We ran MACE-MPA-0 (machine-learned potential) on Co2NiGeSi2 [P4/mmm, tetragonal] and found that its lowest zone-center optical phonon frequency (negative if imaginary) is 54.38 cm⁻¹.

We ran rev-vdW-DF2 on AsCl5 [P63/mmc, hexagonal] and found that its lowest zone-center optical phonon frequency (negative if imaginary) is -25.30 cm⁻¹.

We ran PET-OMat-S (machine-learned potential) on Fe3Pt4Si [I4/mmm, tetragonal] and found that its lowest zone-center optical phonon frequency (negative if imaginary) is 65.46 cm⁻¹.

We ran PET-MAD-S 1.6+D3(BJ) (machine-learned potential) on C6H2F4O2 [P21/c] (+3% biaxial strain in the (010) plane, other dimensions held) and found that its lowest zone-center optical phonon frequency (negative if imaginary) is 38.69 cm⁻¹.

We ran MACE-MPA-0 (machine-learned potential) on Sr2LaTaO6 [C2/m] and found that its lowest zone-center optical phonon frequency (negative if imaginary) is 41.36 cm⁻¹.

When Zr2N2O [I4/mmm] (+3% biaxial strain in the (100) plane, other dimensions held) is calculated with GGA-PBEsol, the lowest zone-center optical phonon frequency (negative if imaginary) is 194.0 cm⁻¹, the mean clamped-ion dielectric constant is 5.934 and the n_avg (long-wavelength limit, mean over directions) is 2.436.

When RuNiPt5Al [Pmm2, orthorhombic] is calculated with SevenNet-l3i5 (machine-learned potential), the lowest zone-center optical phonon frequency (negative if imaginary) is 64.26 cm⁻¹.

When SrRhHgGa2 [P4/mmm] is calculated with SevenNet-0 (machine-learned potential), the lowest zone-center optical phonon frequency (negative if imaginary) is -63.82 cm⁻¹.

When La2SiO2 [I4/mmm, tetragonal] is calculated with GGA-PBEsol, the lowest zone-center optical phonon frequency (negative if imaginary) is 119.5 cm⁻¹.

We ran GGA-PBEsol on ordered Hf0.5Ti0.5SiO4 [I-4m2, tetragonal] and found that its lowest zone-center optical phonon frequency (negative if imaginary) is 130.0 cm⁻¹, its mean clamped-ion dielectric constant is 4.859, its n_avg (long-wavelength limit, mean over directions) is 2.204 and its birefringence (n_e − n_o) is 0.049.

When K2NbVS4 [P-6m2, hexagonal] is calculated with DFT-LDA, the lowest zone-center optical phonon frequency (negative if imaginary) is 60.57 cm⁻¹.

When Na2FeC5N6H4O3 [Pnnm, orthorhombic] (-3% (001) biaxial strain) is calculated with r²SCAN, the lowest zone-center optical phonon frequency (negative if imaginary) is 11.48 cm⁻¹.

We ran PET-MAD-S 1.6 (machine-learned potential) on K2CuAuF6 [I4/mmm, tetragonal] and found that its lowest zone-center optical phonon frequency (negative if imaginary) is -61.07 cm⁻¹.

When LuTaO4 [I41/a, tetragonal] is calculated with PET-OMat-S (machine-learned potential), the lowest zone-center optical phonon frequency (negative if imaginary) is 75.87 cm⁻¹.

We ran rVV10 on C2H12F6N6Ti [C2/m, monoclinic] and found that its lowest zone-center optical phonon frequency (negative if imaginary) is 48.85 cm⁻¹.

We ran PET-MAD-S 1.6 (machine-learned potential) on ordered PbMg0.5Zn0.5S2 [Pm, monoclinic] and found that its lowest zone-center optical phonon frequency (negative if imaginary) is 30.53 cm⁻¹.

When Ag9Zn [Pmmm, orthorhombic] is calculated with GGA-PBEsol, the lowest zone-center optical phonon frequency (negative if imaginary) is 25.36 cm⁻¹.

We ran SG4 on CsHBr2 [I4/mcm, tetragonal] and found that its lowest zone-center optical phonon frequency (negative if imaginary) is 26.00 cm⁻¹, its mean clamped-ion dielectric constant is 2.764, its n_avg (long-wavelength limit, mean over directions) is 1.663 and its birefringence (n_e − n_o) is -0.147.

When Ag5Sn4 [I4/mmm] is calculated with PET-OMAD-S (machine-learned potential), the lowest zone-center optical phonon frequency (negative if imaginary) is 19.96 cm⁻¹.

When ordered Cs0.5K2.5As [P3m1, trigonal] is calculated with GGA-PBEsol, the lowest zone-center optical phonon frequency (negative if imaginary) is 39.08 cm⁻¹.

When FeCo8 [I4/mmm, tetragonal] is calculated with EAM (force field), the lowest zone-center optical phonon frequency (negative if imaginary) is 160.7 cm⁻¹.

When Hf3Ta3In2 [I4mm] is calculated with GGA-PBEsol, the lowest zone-center optical phonon frequency (negative if imaginary) is 66.62 cm⁻¹.

When Ba2Al2O5 [P4/mmm, tetragonal] is calculated with SevenNet-0 (machine-learned potential), the lowest zone-center optical phonon frequency (negative if imaginary) is 98.88 cm⁻¹.

When ordered RhIn0.25Al0.75 [P4/mmm, tetragonal] is calculated with PET-OMAD-S (machine-learned potential), the lowest zone-center optical phonon frequency (negative if imaginary) is 122.9 cm⁻¹.

We ran MACE-MPA-0 (machine-learned potential) on InNi5 [P-62m] and found that its lowest zone-center optical phonon frequency (negative if imaginary) is 122.0 cm⁻¹.

We ran GGA-PBEsol on SnO2 [P42/mnm] (on the lattice of TiO2) and found that its lowest zone-center optical phonon frequency (negative if imaginary) is -176.4 cm⁻¹, its mean clamped-ion dielectric constant is 3.823, its n_avg (long-wavelength limit, mean over directions) is 1.955 and its birefringence (n_e − n_o) is 0.047. As measured, unstrained SnO2 (P42/mnm) has an electronic permittivity of 4.1 (approximate value). As measured, unstrained SnO2 (cassiterite (rutile), P42/mnm) has a size of the birefringence of 0.097 (at 589 nm). As measured, unstrained SnO2 (tetragonal, P42/mnm) has a refractive index of 1.997 (293 K).

When Pd2NiSn [P4/mmm, tetragonal] is calculated with r²SCAN, the lowest zone-center optical phonon frequency (negative if imaginary) is 107.6 cm⁻¹.

When AuInGeSe4 [I-4, tetragonal] is calculated with GAM, the lowest zone-center optical phonon frequency (negative if imaginary) is 15.73 cm⁻¹.

We ran GGA-PBEsol on NiO [Fm-3m] (-0.8% biaxial strain in the (001) plane) (remark: not the ground state; doubtful) and found that its lowest zone-center optical phonon frequency (negative if imaginary) is 313.5 cm⁻¹.

When Ni2AgS4 [Fd-3m, cubic] is calculated with SevenNet-0 (machine-learned potential), the lowest zone-center optical phonon frequency (negative if imaginary) is 62.55 cm⁻¹.

We ran PET-OMat-S+D3(BJ) (machine-learned potential) on C6H8N2O2 [P21/c, monoclinic] (pressurized to 4.5 GPa) and found that its lowest zone-center optical phonon frequency (negative if imaginary) is 83.76 cm⁻¹.

When Hf2VIn [P4/mmm, tetragonal] is calculated with MACE-MPA-0 (machine-learned potential), the lowest zone-center optical phonon frequency (negative if imaginary) is 72.05 cm⁻¹.